First-principles data

[strained cells' stresses (r2SCAN)] AlInAg2Se4 (No. 82): longitudinal elastic constant supplied to AMSET = 75 GPa
[strained cells' stresses (r2SCAN)] SrNaP (No. 189), temperature: 300, bands: hse06, carriers: electrons, doping: 19: longitudinal elastic constant supplied to AMSET = 83 GPa
[strained cells' stresses (r2SCAN)] chalcopyrite AgGaSe2 (I-42d): longitudinal elastic constant supplied to AMSET = 81 GPa
[strained cells' stresses (r2SCAN+rVV10)] As2TeSe2 (No. 12): longitudinal elastic constant supplied to AMSET = 51 GPa
[strained cells' stresses (r2SCAN)] Mg2TeSe (No. 160): longitudinal elastic constant supplied to AMSET = 63 GPa
[strained cells' stresses (r2SCAN+rVV10)] K2Sb4S7 (C2/c): longitudinal elastic constant supplied to AMSET = 38 GPa
[strained cells' stresses (r2SCAN)] In5AgS8 (No. 216): longitudinal elastic constant supplied to AMSET = 103 GPa
[strained cells' stresses (r2SCAN+rVV10)] Zn2HgSe3 (No. 9): longitudinal elastic constant supplied to AMSET = 93 GPa
[r²SCAN] SnK (No. 142), temperature: 600, carriers: holes, doping: 19: longitudinal elastic constant supplied to AMSET = 27 GPa
[strained cells' stresses (r2SCAN)] CdAg2SiS4 (No. 121): longitudinal elastic constant supplied to AMSET = 86 GPa
[strained cells' stresses (r2SCAN+rVV10)] MgCaS2 (No. 166): longitudinal elastic constant supplied to AMSET = 134 GPa
[strained cells' stresses (r2SCAN)] AlCd2AgTe4 (No. 121), temperature: 300, bands: hse06, carriers: electrons, doping: 19: longitudinal elastic constant supplied to AMSET = 64 GPa